First-principles data

Compound & Case & Method & Remark & Result \\
\hline
gas-phase dissociation Ru(dmbd)⁻ → Ru⁻ + dmbd & dmbd: 2,3-dimethylbutadiene & ωB97M-V//ωB97X-D3(BJ) & not checked against measurements; an atom's spin-orbit lowering may be too small & D(0 K) 1.66 eV \\
amorphous phase of In-Ga-Zn-O with 4:2:3 cation stoichiometry & In atom (bonded to 6 O at 2.13 to 2.28 Å), quenched sample no. 4, free of defects & HSE06 on r2SCAN geometries & such values missed their lab check, which had only other elements; a learned potential made the glass & ¹¹⁵In quadrupolar coupling constant C_Q -138 MHz \\
(010) 180° DW in polar Pca21-phase HfO$_{2}$ & with polar layers in register and the tetragonal pattern intact, strained +2% biaxially in the plane normal to the polar axis & PBEsol & not checked against measurements & areal energy density of the domain wall 246.8 mJ/m²; energy barrier for collective wall migration by one step (O remains in its cation tetrahedron) 161.1 mJ/m²; change in polarization across the wall, with oxygen staying in its cation tetrahedron 94.2 μC cm⁻² \\
adsorbate-free Mo(110) surface & ordered monolayer of the amine C10H6F17N (R-NH2 → RNH2*, R = 1H,1H,2H,2H-perfluorodecyl) & BEEF-vdW on rev-vdW-DF2 geometries & not checked against measurements; a small difference, which magnifies errors & ΔE per added molecule (2.38 → 2.86 molecules/nm², ΔE < 0 favorable) -1.6 eV; ΔE per added molecule (2.86 → 3.58 molecules/nm², ΔE < 0 favorable) -1.2 eV \\